Simulation summary

gaseous Ti(SiMe3)(NMe2)3 / PBE0-D3(BJ) / Ti-Si bond length (central atom to ligand): 2.604 Å / Ti-N bond length (central atom to ligand): 1.885 Å / q(Ti) of the central atom, IAO: 1.14 e / Q_Bader of the central Ti: 1.89 e
(Zn, Mo)-codoped w-GaN with Zn on 12.5% and Mo on 4.17% of cation sites, stress-free, one quasi-random Ga40Zn6Mo2N48 cell, single domain / HSE (remark: the same calculation in r2SCAN+rVV10 missed its lab check) / piezoelectric modulus d33: 2.8 pm/V / piezoelectric modulus d31: -1.4 pm/V / piezoelectric modulus d15: -2.5 pm/V / effective thin-film piezoelectric constant d33,f, clamped in plane, along c: 2.05 pm/V